First-principles data

* Ta3W6Mo (P21/m): r2SCAN meta-GGA states at Fermi level with spin-orbit coupling 0.39 per eV per atom
* PuReB2 (Pnma): r2SCAN meta-GGA states at Fermi level with spin-orbit coupling 0.80 per eV per atom
* Ba12RhPt5 (C2/m): r²SCAN+rVV10 states at Fermi level with spin-orbit coupling 0.40 per eV per atom
* ordered Ta0.75Nb0.25Fe2 (R3m): r2SCAN meta-GGA states at Fermi level with spin-orbit coupling 0.95 per eV per atom, cohesive energy with spin-orbit coupling 5.55 eV/atom
* Ca2Pt6Ge (C2/m): r2SCAN meta-GGA states at Fermi level with spin-orbit coupling 0.32 per eV per atom
* Nb2Pd2Pt (Immm): r2SCAN meta-GGA states at Fermi level with spin-orbit coupling 0.65 per eV per atom
* V4MoIr5 (P4/mmm): r2SCAN meta-GGA states at Fermi level with spin-orbit coupling 0.77 per eV per atom
* Hf2Fe2Si2C (C2/m): r2SCAN meta-GGA states at Fermi level with spin-orbit coupling 0.35 per eV per atom, cohesive energy with spin-orbit coupling 6.02 eV/atom
* LaIr2P2 (I4/mmm): r2SCAN meta-GGA states at Fermi level with spin-orbit coupling 0.37 per eV per atom, cohesive energy with spin-orbit coupling 5.75 eV/atom
* La4SnSeS2 (P2/m): r²SCAN+rVV10 states at Fermi level with spin-orbit coupling 0.40 per eV per atom
* ordered Hf0.5Ti1.5C (P-3m1): r2SCAN meta-GGA states at Fermi level with spin-orbit coupling 0.66 per eV per atom, cohesive energy with spin-orbit coupling 6.56 eV/atom
* YTaSi (P4/nmm): r2SCAN meta-GGA states at Fermi level with spin-orbit coupling 0.34 per eV per atom, cohesive energy with spin-orbit coupling 6.09 eV/atom
* Y6Ag5Bi (Immm): r2SCAN meta-GGA states at Fermi level with spin-orbit coupling 0.69 per eV per atom
* Hf12Al3Sn (P4/mmm): r2SCAN meta-GGA states at Fermi level with spin-orbit coupling 0.75 per eV per atom
* Y6IrCu2 (Immm): r2SCAN meta-GGA states at Fermi level with spin-orbit coupling 0.83 per eV per atom, cohesive energy with spin-orbit coupling 4.61 eV/atom
* ScPt6Sn (P4/mmm): r2SCAN meta-GGA states at Fermi level with spin-orbit coupling 0.48 per eV per atom
* KBa2TeO6 (P21/c): r2SCAN meta-GGA states at Fermi level with spin-orbit coupling 0.30 per eV per atom
* GaAlSn (P21/m): r2SCAN meta-GGA states at Fermi level with spin-orbit coupling 0.40 per eV per atom
* Sr2PdPtZn (Imm2): r2SCAN meta-GGA states at Fermi level with spin-orbit coupling 0.46 per eV per atom
* Ca4BiSbN (I4mm): r²SCAN+rVV10 states at Fermi level with spin-orbit coupling 0.44 per eV per atom
* VWPd4 (P4/mmm): r2SCAN meta-GGA states at Fermi level with spin-orbit coupling 0.62 per eV per atom
* Mg2Cu2Au3 (Cmmm): r2SCAN meta-GGA states at Fermi level with spin-orbit coupling 0.29 per eV per atom
* Nb4SbS8 (P63/mmc): r2SCAN meta-GGA states at Fermi level with spin-orbit coupling 0.29 per eV per atom
* ScPdAuIn (F-43m): r2SCAN meta-GGA states at Fermi level with spin-orbit coupling 0.47 per eV per atom